Calculated properties

With MACE-MPA-0 (machine-learned potential), we obtain for RuFeIr4 (space group Pmmm) a K0 of 348 GPa.
Calculations on a neutral H interstitial in InAl3P4 (space group Pm) (32-atom cell, from the pure elements) with r2SCAN+D3(BJ) yield a ΔEf of 1.81 eV.
Calculations on Mn16SiGe (space group C2/m) with DFT (PBEsol) yield a K0 of 281 GPa.
With WC, we obtain for Te substituting for As (site 3 of 3) in Ga2AlAs3 (space group Cc) (1 in 24) a calculated max. energy gap near EF of 0.816 eV and a calculated energy gap between occupied and unoccupied states of 0.000 eV.
With PET-OMat-S (machine-learned potential), we obtain for Pt3Al (space group Pm-3m) an arithmetic mean of the Voigt and Reuss shear moduli of 78.26 GPa, an isotropic Young's modulus in the Voigt–Reuss–Hill (VRH) scheme of 209.6 GPa, a C11 of 286.2 GPa, a C12 of 182.9 GPa, a C44 of 103.4 GPa and a ν (Hill average) of 0.339.
With DFT-LDA, we obtain for neutral yttrium on the zinc site in YHf2Zn6 (space group P6/mmm) (27-atom supercell, referenced to the pure elements) (remark: doubtful: it includes the strain energy of another functional's geometry) a ΔEf of 1.67 eV.
With HSE06 hybrid DFT, we obtain for a neutral sulfur-site vacancy (site 4 of 4) in Bi5S7 (space group C2/m) (36-atom host supercell, Bi-rich regime) (remark: doubtful: it includes the strain energy of another functional's geometry) a ΔEf of -0.31 eV.
Calculations on a neutral bismuth-site vacancy in Sc6PtBi2 (space group P31m) (27 atoms per supercell) with DFT (PBEsol) yield a density of states within about 0.4 eV of the Fermi energy of 1.276 states/eV per atom.
With WC, we obtain for the (001) MnFe2 surface (space group Fmmm) (film 11.9 angstroms in thickness) (remark: doubtful: it includes the strain energy of another functional's geometry) a specific surface energy of 2.92 J/m^2.
Calculations on a neutral vanadium-site vacancy (site 1 of 2) in V2Mn4GeSi (space group P4/mmm) (32-atom supercell, referenced to the pure elements) with DFT (PBEsol) yield a ΔEf of 2.82 eV.
With DFT (PBEsol), we obtain for Zr2Ti4TaMoGe4 (space group I4mm) a density of states within about 0.4 eV of the Fermi energy of 0.716 states/eV per atom, an arithmetic mean of the Voigt and Reuss shear moduli of 62.84 GPa, an isotropic Young's modulus in the Voigt–Reuss–Hill (VRH) scheme of 166.5 GPa, a maximum zone-centre vibrational frequency of the computational cell of 357.8 cm⁻¹, an energy of mixing ΔE_mix (reference states: ZrTi2TaGe2 and ZrTi2MoGe2, both in space group P4mm) of 3.676 meV atom⁻¹ and a ν (Hill average) of 0.325.
Calculations on the (010) InGa3AsSb3 surface (space group Cm) (film 13.8 angstroms in thickness) with r2SCAN meta-GGA yield a work function Φ of 4.34 eV.
Calculations on CsRbK2PdPtTe4 (space group P1) with rev-vdW-DF2 (remark: doubtful: it includes the strain energy of another functional's geometry) yield an energy of mixing ΔE_mix (reference states: CsRbK2Pt2Te4 and CsRbK2Pd2Te4, both in space group C2) of 1.340 meV atom⁻¹.
With DD-r2SCANH, we obtain for Fr3TeSe (space group P3) a calculated max. energy gap near EF of 2.727 eV and a calculated energy gap between occupied and unoccupied states of 2.727 eV.
With DFT (PBEsol), we obtain for a cadmium substitutional on gold in Mg2AuAg (space group Fm-3m) (site fraction 1/16) a density of states within about 0.4 eV of the Fermi energy of 0.281 states/eV per atom.
With DFT (PBEsol), we obtain for the (001) Nb8Fe surface (space group Fmmm) (film 13.6 angstroms in thickness) a specific surface energy of 2.50 J/m^2.
With rVV10, we obtain for the (010) HgSbTeI surface (space group Cm) (film 8.5 angstroms in thickness) a calculated minimum direct energy gap of 0.950 eV.
With r2SCAN meta-GGA, we obtain for the (100) surface of W3CrB4 (space group Imm2) (6.1 Å film) a work function Φ of 4.53 eV.
With r2SCAN-L, we obtain for UNi3Pt2 (space group Imm2) a density of states within about 0.4 eV of the Fermi energy of 1.393 states/eV per atom.
With DFT (PBEsol), we obtain for the (010) surface of Cr2B (space group Fddd) (5.5 Å film) a specific surface energy of 3.95 J/m^2.
With r2SCAN meta-GGA, we obtain for the (110) Ti2MoNi surface (space group P4/mmm) (film 4.4 angstroms in thickness) a nearest-neighbor distance averaged over all atoms of 2.436 Å, an extent of the slab's atomic coordinates along the surface normal of 2.085 Å and a smallest interatomic separation of 2.397 Å.
Calculations on an arsenic substitutional on phosphorus in Cu2PS4 (space group I-42m) (site fraction 1/8) with r2SCAN+D3(BJ)+SOC yield a density of states within about 0.4 eV of the Fermi energy of 0.699 states/eV per atom.
Calculations on HfCu2Si2 (space group I4/mmm) with HSE06 hybrid DFT yield a calculated band gap of 0.00 eV.
Calculations on Zn7SSe6 (space group Imm2) with r2SCAN meta-GGA yield a lattice parameter along the a axis of 3.978 Å, a b lattice parameter of 27.86 Å and a c lattice constant of 5.622 Å.
With rev-vdW-DF2, we obtain for Fe4Al3 (space group I4/mmm) a total magnetic moment per atom of 1.17 Bohr magnetons per atom.
Calculations on Cs3SnBi3 (space group P1) with r2SCAN meta-GGA yield a crystallographic density Dx of 5.606 g/cc, a nearest-neighbor distance averaged over all atoms of 3.415 Å and an average distance from Bi to its 2 nearest neighbors of 3.030 Å.
With r2SCAN meta-GGA, we obtain for the (101) WMo4Si3 surface (space group I4/mcm) (film 6.6 angstroms in thickness) a specific surface energy of 2.45 J/m^2.
Calculations on a neutral platinum-site vacancy in LaRhPtAl2 (space group P4/nmm) (30 atoms per supercell) with DFT (PBEsol) yield a density of states within about 0.4 eV of the Fermi energy of 0.599 states/eV per atom.
Calculations on V4Pd4Ag3Au (space group C2) with PET-OMat-S (machine-learned potential) yield an average volume per atom of 15.2 Å³/atom.
With r2SCAN meta-GGA, we obtain for a bismuth substitutional on antimony (6-fold site) in kagome potassium vanadium antimonide (site fraction 1/15) a density of states within about 0.4 eV of the Fermi energy of 0.579 states/eV per atom.
With r2SCAN meta-GGA, we obtain for the (001) scheelite-type holmium orthovanadate surface (film 5.5 angstroms in thickness) a specific surface energy of 0.34 J/m^2.
Calculations on a neutral Zn-on-V antisite in V2Ir3Zn (space group P4/mmm) (24-atom cell, from the pure elements) with r2SCAN+SOC (remark: doubtful: it includes the strain energy of another functional's geometry) yield a ΔEf of 0.64 eV.